Calculated properties

BaAu₂P₄(1 0 0) in Fddd, no. 70, film thickness 6.5 Å; r2SCAN meta-GGA (remark: doubtful: it includes the strain energy of another functional's geometry); surface formation energy 1.04 J/m^2
NiV₂F₁₂ in P-1, no. 2, 2D slab, 1-layer-thick film; rVV10; electron affinity χ 7.11 eV
Hf4C2AsTe in P-6m2, B substituting for C, 1 in 8; r2SCAN+SOC; DOS within ~0.4 eV of EF 0.342 states/eV per atom
Fe₅Sn in P2/m, no. 10; DFT (PBEsol); unit-cell edge length a 4.012 angstrom; b lattice parameter 3.116 angstrom; c-axis length 6.288 angstrom; density ρ 8.864 g/cm³; ⟨dNN⟩ 2.460 angstrom; average distance from Sn to its 14 nearest neighbors 2.729 angstrom